DFT results

rev-vdW-DF2 run on MoNBr adsorbate on the mixed molybdenum/nitrogen termination of beta-Mo2N(001) finished: sum of net atomic Bader charges over the adsorbate = -0.78 e, adsorption-induced work function shift Δφ for a surface area of 1.08 nm² per adsorbate = 0.36 eV, largest harmonic frequency of the adsorbed species = 803 cm-1
r2SCAN+rVV10 run on Si(nPr)Cl3 adsorbed on dried amorphous SiO2, with strained, exposed Si and 1.4 free OH per nm², not dissociated, surface concentration 0.69E14 cm-2 (remark: one small patch, and a learned potential made the glass; the surface is metastable, as it has a lower form; at best metastable, as a reacted form is lower in r2SCAN+rVV10) finished: adsorbate charge state from Bader charge analysis (net charge, electron gain negative) = 0.03 e, vacuum energy level shift on adsorption = -0.04 eV